Calculated properties

Calculations on Fe1 In2 O6 Sc1 (R3) with r2SCAN+U and HSE06 (remark: signs depend on the cell's orientation) yield a d11 of -0.4 pC/N, a d14 of -0.1 pC/N, a d15 of -5.1 pC/N, a d22 of -1.1 pC/N, a d31 of 0.9 pC/N and a d33 of -5.6 pC/N. With r2SCAN meta-GGA, we obtain for Lu7 O12 Y1 (I2_12_12_1) (remark: signs depend on the cell's orientation) a d14 of 0.4 pC/N, a d25 of 0.2 pC/N and a d36 of 0.1 pC/N. With r2SCAN+U and HSE06, we obtain for Mg1 O8 Ti4 (P1) (remark: signs depend on the cell's orientation) a d21 of 9.8 pC/N, a d22 of -14.6 pC/N, a d23 of 3.4 pC/N, a d24 of -27.8 pC/N, a d25 of -7.5 pC/N and a d26 of 44.7 pC/N. With r2SCAN+rVV10 and HSE06, we obtain for Nb1 P2 S6 (P1) (remark: signs depend on the cell's orientation) a d11 of 0.3 pC/N, a d12 of -0.8 pC/N, a d13 of -0.7 pC/N, a d14 of -3.1 pC/N, a d15 of 1.9 pC/N and a d16 of -14.7 pC/N. Calculations on Al1 Cu1 Ga1 O4 (P4_122) with r2SCAN and HSE06 (remark: signs depend on the cell's orientation) yield a d14 of 0.5 pC/N. Calculations on Cu2InAlS4 (I-4) with r2SCAN meta-GGA (remark: signs depend on the cell's orientation) yield a d14 of -4.9 pC/N, a d15 of 0.3 pC/N, a d31 of -0.3 pC/N and a d36 of -6.0 pC/N. Calculations on Al1 Ba1 N7 O2 Si5 (P1) with r2SCAN meta-GGA (remark: signs depend on the cell's orientation) yield a d31 of -0.4 pC/N, a d32 of 0.9 pC/N, a d33 of -1.3 pC/N, a d34 of 1.0 pC/N, a d35 of 0.6 pC/N and a d36 of -3.3 pC/N. With r2SCAN+rVV10 and r2SCAN, we obtain for Ag1 Al4 In1 Se8 (C2) (remark: signs depend on the cell's orientation) a d14 of -2.0 pC/N, a d16 of 5.4 pC/N, a d21 of 4.5 pC/N, a d22 of -3.4 pC/N, a d23 of -1.5 pC/N and a d25 of -3.5 pC/N.